PET-OMAD-S (machine-learned potential) predicts that TaMoCN in R3m has a formation enthalpy of -0.59 eV per atom.
SCAN gives TiSn₃SSe₇ in P3m1 (remark: doubtful: it includes the strain energy of another functional's geometry) a formation enthalpy of -0.57 eV per atom.